Simulation summary

Te substituting for S in free-standing monolayer 1T-PtS2 was studied in r2SCAN+rVV10 (remark: a lower bound, as the guest's own compounds aren't counted; not checked against measurements), where its formation energy when neutral (Pt-rich, with Te from solid Te) equals -0.22 eV and its formation energy when neutral (S-rich, with Te from solid Te) equals 0.33 eV.

Within HSE06, In-for-S substitution in a freestanding 2H-phase WS2 monolayer (remark: a lower bound, as the guest's own compounds aren't counted; not checked against measurements) is found to have a formation energy when neutral (W-rich, with In from solid In) of 2.03 eV and a formation energy when neutral (S-rich, with In from solid In) of 3.41 eV.

Within r2SCAN+rVV10, Pd-for-Se substitution in a freestanding 2H-phase MoSe2 monolayer (remark: not checked against measurements) is found to have a formation energy when neutral (from fcc Pd and solid Se) of 2.69 eV.

Within r2SCAN+rVV10, Pd_ad on free-standing ML InSe (remark: not checked against measurements) is found to have a formation energy when neutral (from fcc Pd) of 1.28 eV.

Within r2SCAN+rVV10, In on S's site in free-standing monolayer 2H-MoS2 (remark: not checked against measurements) is found to have a formation energy when neutral (from solid In and α-S) of 2.98 eV.

O2 on Se's site in free-standing monolayer 2H-WSe2 was studied in HSE06 (remark: not checked against measurements), where its formation energy when neutral (from O2 gas and solid Se) equals -1.26 eV.

Within r2SCAN+rVV10, Nb on Hf's site beside a vacancy of S in free-standing monolayer 1T-HfS2 (remark: depends on the cell's size; a lower bound, as the guest's own compounds aren't counted; not checked against measurements) is found to have a formation energy when neutral (Hf-rich, with Nb from bcc Nb) of 3.03 eV and a formation energy when neutral (S-rich, with Nb from bcc Nb) of 0.42 eV.

Within r2SCAN+rVV10, K adsorbed on free-standing monolayer 1T-PtSe2 (remark: depends on the cell's size; not checked against measurements) is found to have a formation energy when neutral (from bcc K) of -1.22 eV.